{"compound": "Ru2CaSrO8", "space_group": "P-3m1, No. 164", "method": "r²SCAN", "in-plane (ab) hole effective mass [m0]": 7.2, "hole effective mass along [001] [m0]": 21}
{"compound": "IrSiTe", "space_group": "P21/c", "method": "r²SCAN", "hole effective mass at 5° from the c axis [m0]": 0.20, "hole eff. mass (b direction) [m0]": 0.58, "hole mass 5° off the bc-plane normal [m0]": 1.3}
{"compound": "HfP2O6F2", "space_group": "P-3m1, No. 164", "method": "r²SCAN+rVV10", "in-plane (ab) hole effective mass [m0]": 1.6}
{"compound": "Sn2PdSr2O8", "space_group": "C2/m, No. 12", "method": "r²SCAN", "hole mass 3° off the bc-plane normal [m0]": 12, "hole eff. mass (b direction) [m0]": 14, "hole effective mass at 3° from the c axis [m0]": 17}
{"compound": "Mn3VCl8", "space_group": "R-3m", "method": "r²SCAN+U+rVV10", "in-plane (ab) hole effective mass [m0]": 9.4}
{"compound": "Ca2Cs3Br4Cl3", "space_group": "Immm, No. 71", "method": "r²SCAN+rVV10", "hole eff. mass (b direction) [m0]": 3.5, "m*h,a [m0]": 9.8, "hole effective mass along [001] [m0]": 10}
{"compound": "SrC4O4·3H2O", "space_group": "P-1, No. 2", "method": "r²SCAN+rVV10", "effective hole mass 21° away from the [111] direction [m0]": 4.8, "effective hole mass 4° away from the [1−11] direction [m0]": 8.4, "effective hole mass 19° away from the [1−1−1] direction [m0]": 22}
{"compound": "NaBa2LaS4", "space_group": "P2/m", "method": "r²SCAN+rVV10", "[101] hole mass [m0]": 1.1, "hole eff. mass (b direction) [m0]": 1.3, "[10−1] hole mass [m0]": 5.7}
{"compound": "C5H3N3", "space_group": "P212121, No. 19", "method": "r²SCAN+rVV10", "hole effective mass along [001] [m0]": 11, "m*h,a [m0]": 22, "hole eff. mass (b direction) [m0]": 22}
{"compound": "Fe3Ca3N5", "space_group": "P-1, No. 2", "method": "r²SCAN", "effective hole mass 13° away from the [111] direction [m0]": 4.2, "m* of holes at 7° from the a-axis [m0]": 6.3, "effective hole mass 5° away from the [01−1] direction [m0]": 10}
{"compound": "Ag2TiF8", "space_group": "P-3m1", "method": "r²SCAN", "in-plane (ab) hole effective mass [m0]": 17, "hole effective mass along [001] [m0]": 0.21}
{"compound": "YGdCF2", "space_group": "P3m1, No. 156", "method": "r²SCAN", "in-plane (ab) hole effective mass [m0]": 2.2, "hole effective mass along [001] [m0]": 19}